Computed values

formula, symmetry, system, theory, remark, surface energy per unit area [J/m2]
Pd-Ni-Al compound PdNi₂Al₃, "P4/mmm, No. 123", "(101) surface plane, 11.1 Å thick film", DFT (LDA), doubtful: it includes the strain energy of another functional's geometry, 2.30
Ir-Al compound Ir₃Al₄, "R3̄m, No. 166", "(0001) surface plane, 20.2 Å thick film", DFT (LDA), doubtful: it includes the strain energy of another functional's geometry, 1.78